Calculated properties

HSE06 predicts that KPbCoH6 in Cm, #8 has a calculated smallest valence-to-conduction band gap at the same k-point of 3.139 eV.
LDA gives LaYAl2O6 in P-3m1, #164 a calculated smallest valence-to-conduction band gap at the same k-point of 3.684 eV.
HSE06+D3(BJ) predicts that KrF3 in P21/c, #14 (1 GPa) has a calculated smallest valence-to-conduction band gap at the same k-point of 4.924 eV.
HSE06 gives ordered Sc0.5Ga0.5N in P3m1, #156 a calculated smallest valence-to-conduction band gap at the same k-point of 3.358 eV.
rev-vdW-DF2 predicts that Bi2WO6 in Aea2, #41 (under biaxial strain of +2% in the (100) plane) has a calculated smallest valence-to-conduction band gap at the same k-point of 2.540 eV.
SCAN0 gives SiSe2 in Ibam, #72 (uniaxial strain ∥ [100]: +1.5%) a calculated smallest valence-to-conduction band gap at the same k-point of 3.997 eV.
BEEF-vdW gives RbCoC4O4 in I-4, #82 a calculated smallest valence-to-conduction band gap at the same k-point of 3.929 eV.
r2SCAN gives corundum-type In2O3 in R-3c, #167 (shear strain of +6.75% between the [1-100] and [11-20] directions) a calculated smallest valence-to-conduction band gap at the same k-point of 1.701 eV. Experiment gives unstrained In2O3 (cubic bixbyite, Ia-3) an optical gap of 3.75 eV.
B1WC predicts that Ag2PdF3Br in Amm2, #38 has a calculated smallest valence-to-conduction band gap at the same k-point of 2.006 eV.
GW (G0W0@r2SCAN) predicts that Cd6S2SeTe3 in Cm has a calculated smallest valence-to-conduction band gap at the same k-point of 1.282 eV.
WC predicts that LiNCO in R3m, #160 has a calculated smallest valence-to-conduction band gap at the same k-point of 4.877 eV.
rev-vdW-DF2 predicts that CO2 in Pbcn, #60 (1.5 GPa) has a calculated smallest valence-to-conduction band gap at the same k-point of 6.468 eV.